interstitial H near the Ge(001)/GeO₂ interface, 6.3 Å into the Ge from interface 1, bonded to 2 Ge at charge +1, bonded to 1 Ge at charge -1 / HSE06 (remark: one site in one model; a metastable level; its depth differs with its charge; this method missed its lab check) / (0/-1) charge transition level above the Ge VBM: 0.14 eV / trap depth below the Ge conduction band, 0/-1 transition: 0.52 eV / 0/-1 CTL referenced to the VBM of amorphous GeO₂: 3.67 eV / (0/-1) charge transition level below the CBM of amorphous GeO₂: 1.52 eV